Simulation summary

[r²SCAN] interstitial B at the coincidence interface of tetragonal MoSi2(110) with β-Si3N4(0001), Γ = 1/0.53 atoms/nm², 3:1 interface supercell, twisted by 29.9°, Si3N4 lattice strained 3.1% and 2.8% (remark: not checked against measurements; an idealized interface, with no sites tried inside the Si3N4): segregation energy from an interstitial site in bulk MoSi2 (negative if bound) (most stable site) = -2.95 eV